Calculations on P4/mmm TiAlN2(001) [rock salt (100)] on F-43m ZnSe(110) with r2SCAN+rVV10 with HSE06 band edges (remark: this method failed a lab check: a barrier's change between two metals on one substrate) yield a Schottky barrier height for electrons of 0.09 eV and a Schottky barrier height for holes of 2.25 eV.

Calculations on MoP(0001) deposited on SnS2(0001) with r2SCAN+rVV10 with HSE06 band edges (remark: this method failed a lab check: a barrier's change between two metals on one substrate) yield a Schottky barrier height for electrons of 0.51 eV and a Schottky barrier height for holes of 1.77 eV.

With r2SCAN with HSE06 band edges, we obtain for TaGe2 deposited on Ge(111) a Schottky barrier height for electrons of 0.67 eV and a Schottky barrier height for holes of -0.01 eV.

With r2SCAN+rVV10 with HSE06 band edges, we obtain for Ta3AlC2(0001) deposited on MnS(100) (remark: this method failed a lab check: a barrier's change between two metals on one substrate) a Schottky barrier height for electrons of 0.81 eV and a Schottky barrier height for holes of 2.01 eV.

With r2SCAN with HSE06 band edges, we obtain for HfC on BP(001) (remark: this method failed a lab check: a barrier's change between two contacts on one III–V crystal; this method failed a lab check: a barrier's change between two nitrides or other such compounds on Si or Ge) a Schottky barrier height for electrons of 0.79 eV and a Schottky barrier height for holes of 1.16 eV.

Calculations on Mo2C(010) deposited on Na3Sb(10-10) with r2SCAN+rVV10 with HSE06 band edges (remark: this method failed a lab check: a barrier's change between two metals on one substrate) yield a Schottky barrier height for electrons of -0.40 eV and a Schottky barrier height for holes of 1.29 eV.

Calculations on Cr2AlC(10-10) deposited on cubic GeTe(100) with r2SCAN+rVV10 with HSE06 band edges (remark: this method failed a lab check: a barrier's change between two metals on one substrate) yield a Schottky barrier height for electrons of 0.14 eV and a Schottky barrier height for holes of 0.14 eV.

With r2SCAN+rVV10 with HSE06 band edges, we obtain for Cu(001) on SnO2(101) (rutile structure) a Schottky barrier height for electrons of 0.03 eV. When Cu on SnO2 is measured, the Schottky barrier for electrons is 0.47 eV (298 K, photoresponse).